When an atomically thin sheet of Ga3Hg3Se4Te2 is calculated with r2SCAN, the computed band-gap energy is 0.00 eV.

We ran HSE03 on Ga2Ru2Ca3Sr [Cm] (+3.38% shear, axes [010] and [100]) and found that its computed band-gap energy is 0.00 eV.

We ran HSE06+D3 on TiSnPtS6 [R3] (+2% biaxial strain in the (0001) plane) and found that its computed band-gap energy is 1.29 eV.

When C16H11IO [P1] is calculated with DD-PBE0, the computed band-gap energy is 3.93 eV.

We ran HSE06 on In6AgZnAu4Y4Cd2 [Imm2] and found that its computed band-gap energy is 0.00 eV.

We ran GW (G0W0 from r²SCAN) on BaSbSe2F [P21/c] and found that its computed band-gap energy is 2.35 eV.

We ran r2SCAN on MoTi3C4 [R-3m] and found that its computed band-gap energy is 0.00 eV.

When Ta2Se5 [Pmmn] (-1% biaxial strain in the (001) plane) is calculated with DD-r²SCANH, the computed band-gap energy is 1.60 eV.

We ran HSE12s on GaCu2Ag [P4/mmm] (on the lattice of AuCu2Ag) and found that its computed band-gap energy is 0.00 eV.

We ran MS1 on NbLa3O7 [Cmcm] (+2.4% shear, axes [001] and [100]) and found that its computed band-gap energy is 3.39 eV. In experiments on unstrained NbLa3O7 (phase not stated), the band gap is 3.9 eV (powder).

We ran RS-DDH on MgTl2CdF6 [P4/mmm] (at 3 GPa) (remark: doubtful: the step to a band edge, which was taken from another method's bands, may not hold here) and found that its computed band-gap energy is 5.86 eV.

When MnLiPO5 [P-1] is calculated with evGW@r²SCAN, the computed band-gap energy is 3.77 eV.

We ran MGGAC on Hg2ZnSe3 [P-3m1] and found that its computed band-gap energy is 0.00 eV.

When C9Fe3O9Te2 [P-1] is calculated with rVV10, the computed band-gap energy is 1.65 eV.

When Zn3HgBeTe5 [Imm2] is calculated with HSE06, the computed band-gap energy is 1.90 eV.

We ran HSEsol on BiTi2Sb3 [Fmm2] (-0.5% (001) biaxial strain) and found that its computed band-gap energy is 0.00 eV.

When BeSe2 [Pa-3] (at 2 GPa) is calculated with M05, the computed band-gap energy is 2.29 eV.

When magnesium monoxide [Pm-3m] (at 4 GPa) is calculated with WC, the computed band-gap energy is 2.66 eV. In the lab, MgO (cubic, Fm-3m) at ambient pressure shows a band gap of 7.5 eV.

We ran HSE06 on Sn2AuPd [P-3m1] (at 2 GPa) and found that its computed band-gap energy is 0.00 eV.

When MgHg4S4Te [I-4m2] is calculated with r2SCAN, the computed band-gap energy is 0.00 eV.

When CuIrRuNb [Pmmm] is calculated with PBEsol, the computed band-gap energy is 0.00 eV.

When AuSi4 [Ccce] is calculated with optB88-vdW, the computed band-gap energy is 0.00 eV.

We ran TM on Ir4NiCu [P3m1] (on the lattice of Co4NiCu) and found that its computed band-gap energy is 0.00 eV.

We ran v2-sregTM on Y2RePt3Si4 [P-4m2] and found that its computed band-gap energy is 0.00 eV.

When AlIn4Sb5 [R-3m] is calculated with HSE06, the computed band-gap energy is 0.00 eV.

We ran PBEsol on CoIrZr6 [I4/mmm] (with the lattice vectors of Ti6IrCo) and found that its computed band-gap energy is 0.00 eV.

When Al2Ga2NP3 [Cm] (+1% (100) biaxial strain) is calculated with r2SCAN, the computed band-gap energy is 0.78 eV.

We ran HSE06+D3(BJ) on C3HClTe3 [P21/c] and found that its computed band-gap energy is 1.40 eV.

When ZrTa2Fe3 [P4/mmm] is calculated with WC, the computed band-gap energy is 0.00 eV.

When AlIn3GaN5 [R3m] is calculated with r²SCAN+D3(BJ)-ATM, the computed band-gap energy is 0.46 eV.

We ran HSE12s on PbCdSeTe [P4/nmm] and found that its computed band-gap energy is 0.54 eV.

We ran PBEsol+DMFT on ZnNi2Y2 [Immm] and found that its computed band-gap energy is 0.00 eV.